Calculated properties

At the r2SCAN+rVV10 level, initially bare Nb(110), after adsorbing 9.8 Br per nm² (0.92 nm² cell) shows a mean Bader charge of added Br bonded to 3 Nb of -0.59 e and an average Br-Nb distance for added Br with 3 bonded Nb neighbors of 2.687 angstrom.
According to DFT-PBEsol, O on N's site next to interstitial H in h-BN (P63/mmc) (at the measured lattice, charge +1, Cs symmetry) has a bond length r(H–B) at the defect centre (96-site cell, one-point Brillouin-zone sampling) of 1.331 angstrom and a mean O–B distance over 2 neighbors of the defect O atom in a 96-site cell with one k-point of 1.465 angstrom.
At the DFT (r2SCAN) level, silver at the zirconium position in baddeleyite (ZrO2) (net charge -3 e) shows an O QTAIM charge (single atom, 2.3 Å from the defect centre, lower-valued of 2 site types there) of -1.30 e, a mean Bader charge on the 2 O atoms in the higher-valued of 2 groups at 2.3 Å from the defect centre of -1.23 e, a mean net Bader charge of 3 oxygen atoms located 2.5 Å from the center of the defect (algebraically lower of 2 site types there) of -1.31 e, a Bader charge of one O atom 2.5 Å from the defect center (higher value of the 2 types at that distance) of -1.25 e, a net atomic charge from Bader analysis for one Zr atom 3.3 Å from the center of the defect of 2.64 e and a mean Bader charge on 3 Zr atoms at 3.4 Å from the defect centre of 2.65 e.
At the BEEF-vdW on rescaled rev-vdW-DF2 geometries level, Nb_Ru in Ru(10-10) (site depth 4.6 Å) (remark: the same calculation in rev-vdW-DF2 missed its lab check on pure metals) shows a reaction energy ΔE for host + Nb(s) → Nb-substituted host + Ru(s) of -0.62 eV.
According to r2SCAN with semicore states, an O atom (bonded to 4 In at 2.10 to 2.26 Å) in amorphous indium gallium zinc oxide with an atomic ratio of In:Ga:Zn = 10:1:1 (non-defective cell, melt-quench realization 7) (remark: such values missed their lab check; a learned potential made the glass) has a ¹⁷O quadrupole coupling C_Q (eQV_zz/h) of -2.91 MHz.
According to optB86b-vdW on r2SCAN geometries, scandium at the titanium position in titanium carbide (TiC) (Fm-3m) (remark: not checked against measurements) has a Sc impurity formation energy, referenced to bulk Sc and bulk Ti of 1.24 eV.
According to hybrid DFT (HSE06), N on Si's site near the interface of pseudomorphic Si0.75Ge0.25 on Si(001) (7.9 Å deep in Si0.75Ge0.25, measured from interface 1) (remark: one site in one model; this method missed its lab check) has an Et − Ev (+1/0), Si0.75Ge0.25 of 0.16 eV and an Et − Ev (0/-1), Si0.75Ge0.25 of 0.58 eV.
At the DFT (r2SCAN) level, a defect pair of a single vacancy and the hydrogen interstitial in Au (Fm-3m) shows a relaxation volume in a 216-site supercell of -3.8 Å^3, a nearest defect atom–Au distance of 1.84 angstrom, an offset of the H atom from the centre of the vacant lattice site of 1.71 angstrom and a Bader charge on the H point-defect atom of -0.02 e.
At the r2SCAN+rVV10 level, a surface O atom (bonded to H and 2 Al, and to Cr of the adsorbate; donating 2 H bonds to O; 0.2 Å above the adsorbate-free surface's top heavy atom) beside the adsorbed product of the step Cr(CO)6 → Cr(CO)5* + CO on hydroxylated α-Al2O3(0001) surface with 15.3 bridging OH groups per nm² (adsorption density 0.73 nm⁻²) (remark: the product may have lower forms) shows a d_O-H of 0.98 angstrom, an O-Al bond length (min) of 1.88 angstrom, a longest O–Al bond of 2.09 angstrom, a surface–adsorbate O–Cr bond length of 2.30 angstrom and a minimum d(H···A) for hydrogen bonds donated to O of 2.07 angstrom.
According to DFT (r2SCAN), C on N's site with added H near the interface of Al2O3 on GaN(0001) (Ga-face GaN(0001)/Al2O3, interface no. 1, 1.5 Å on the GaN side) (remark: one site in one model; shallow levels aren't counted; its depth differs with its charge) has a most stable defect charge state with the Fermi energy at the valence-band maximum of GaN of 1 e and a stable charge state at the CBM of GaN of 0.00 e.
According to DFT (r2SCAN), a defect pair of the hydrogen interstitial and fluorine at the oxygen position in hafnium zirconium oxide (HfZrO4) (Pc) (at an O site coordinated by 1 Hf and 2 Zr (mean distance 2.11 Å), magnetic moment 1 μB in charge state -1 and 0 μB in charge state -2) (remark: one charge is never the lowest (negative U); one vibration describes it poorly; the host also self-traps holes; such values missed their lab check) has a FWHM at 0 K of the luminescence from hole capture by a centre of charge -2 of 0.43 eV.
At the RPBE//rev-vdW-DF2 level, the step in which adsorbed Al(CH3)3 and adsorbed Ti(CH3)Cl3 react to give adsorbed Al(CH3)3Cl and adsorbed Ti(CH3)Cl2 on Al-terminated Al3Ti(110) (remark: this method puts whole depositions too far uphill) shows a ΔrE for separately adsorbed species of 0.27 eV.